[r2SCAN+rVV10] amorphous SiO2 with 1.4 free OH per nm², etch step (*O)Si(OH)3 + H2O(g) → *OH + Si(OH)4(g) (H2O breaking the last Si-O back bond; once the site has reacted with 2 H2O), at the Si that starts bonded to O at 1.62, O at 1.63, O at 1.63 and O at 1.64 Å, whose 1.64 Å bond breaks, 1.45 nm² cell (remark: this method missed its lab check on barriers; a higher saddle may lie on the way; one patch of a glass that a learned potential made; one site of one small amorphous model; the barrier may be largely the molecule's release from another site; the surface is metastable, as it has a lower form): activation barrier (from the adsorbed state) = 2.00 eV, transition-state energy (relative to the separated reactants) = 0.64 eV, reverse barrier (from the adsorbed products) = 0.98 eV, overall barrier (largest rise from any state to a later one, desorption included) = 2.18 eV
[RPBE//r2SCAN+rVV10] (001)-(2×1) surface of Ge, clean away from the reaction site, reaction C3H7* → H* + C3H6(g) (β-hydride elimination; the group's β H atom goes to a surface Ge atom that is two bonds from its site) at the two atoms of one dimer (Ge-C3H7 and Ge-H), 2.56 nm² surface cell (remark: not checked against measurements): activation barrier = 1.57 eV, reverse barrier (from the adsorbed products) = 0.44 eV, overall barrier (largest rise from any state to a later one, desorption included) = 1.57 eV
[rev-vdW-DF2//r2SCAN+rVV10] Si(110) with a single hydrogen atom chemisorbed on each first-layer silicon atom, etch step (*Si)SiCl3 → *SiCl + SiCl2(g) (SiCl2 leaving; once the site has reacted with 2 HCl), 1.25 nm² surface cell (remark: r2SCAN+rVV10 missed its lab check on barriers; a higher saddle may lie on the way; a lower path may exist; other bonds change too): activation barrier = 0.74 eV